{"formula": "K8TiP4", "sg": "Fd-3m", "xc": "r2SCAN+rVV10", "distance to the convex hull [meV per atom]": 0.0, "cohesive energy (E_coh) [eV per atom]": 2.61, "crystal density [g/cc]": 1.95}